First-principles data

## B substituting for Si at the Σ3 (111)[1-10] symmetric tilt grain boundary in diamond-cubic Si, charge 0, one solute atom per 1.16 nm²
DD-PBE0 results
remark: not checked against measurements; a carrier is delocalized, so it depends on the cell's size; its electronic state is unsure
segregation energy from a substitutional site in bulk Si (negative if bound) (most stable site): 0.00 eV